Simulation summary

| Formula | Symmetry | System | Method | Hydrogen–nitrogen bond distance in the defect center [Å] | H···N distance from the defect H atom to the nearest acceptor it points toward [Å] |
|---|---|---|---|---|---|
| wurtzite AlN | P63mc | Ca on Al's site next to interstitial H, charge 0, Cs symmetry | RPBE at r2SCAN's lattice | 1.030 | 2.11 |